Simulation summary

triclinic Ag₈SnGe₃ (P1, no. 1) by PBEsol => average nearest-neighbor distance around Ge (CN = 12) 2.918 Å
tetragonal MoNi₆Al (P4/mmm, no. 123) by LDA => density of electronic states g(E) within roughly 0.2 eV on either side of the Fermi level 0.804 states/eV per atom
Zr3C2 (C2/m), on the lattice of Ti3C2 by PBEsol => density of electronic states g(E) within roughly 0.2 eV on either side of the Fermi level 0.482 states/eV per atom
tetragonal Ag₂CuIn (P4/mmm, no. 123) by r²SCAN => calculated energy band gap 0.00 eV
trigonal NbW₃Ti₂C₃ (P3m1, no. 156) by PET-MAD-S 1.6 (machine-learned potential) => elastic tensor component C44 64.02 GPa, VRH Poisson's ratio 0.323, longitudinal wave speed cL in a polycrystal 5.638 km s⁻¹, vt (polycrystal) 2.880 km s⁻¹, Debye temperature ΘD from the average sound velocity 411.7 K
monoclinic Ba₂CN₂BrI (Cm, no. 8) by SOGGA => calculated energy band gap 3.86 eV
trigonal MgZn₃Se₂Te₂ (P3m1, no. 156), under biaxial strain of -2.4% in the (0001) plane by HSE06 => wavenumber of the lowest-lying optical phonon at the Brillouin zone centre (negative if imaginary) 30.39 1/cm
tetragonal Au₄Ag₂ZnCd (I4/mmm, no. 139), under uniaxial strain of +3% in the [110] direction, other dimensions fixed by PET-MAD-S 1.6 (machine-learned potential) => wavenumber of the lowest-lying optical phonon at the Brillouin zone centre (negative if imaginary) 43.00 1/cm
LiBa2RuO6 (Fm-3m) by PBEsol (remark: without LO-TO splitting) => ω_max(Γ) 714 1/cm
W2VSi6 (Fmmm) by PET-OMAD-S (machine-learned potential) => ΔHf -0.48 eV atom⁻¹
rhombohedral V₄Mo₃ (R3̄m, no. 166) by HSE06 (remark: doubtful: it includes the strain energy of another functional's geometry) => ΔHf -0.13 eV atom⁻¹
trigonal Mo₃S₃Se₂Te (P3m1, no. 156), under uniaxial strain of +1.6% in the [11̄00] direction, other dimensions fixed by rVV10 (remark: without LO-TO splitting) => ω_max(Γ) 416 1/cm